Calculated properties

Within HSE06 ΔSCF on r²SCAN+rVV10 geometries, a surface Hf atom (bonded to 6 O and F; 3.5 Å below the surface's top heavy atom; one of 2 alike) of amorphous HfO₂ with 6.7 F atoms/nm² (remark: its lab check passed, but had no case like this; one small patch, and a learned potential made the glass; the surface is metastable, as it has a lower form; its calibration, in a metal, may not carry over; less sure for a transition metal in a compound) is found to have a Hf 4f7/2 XPS binding energy on the vacuum scale with single-line experimental calibration of 22.35 eV.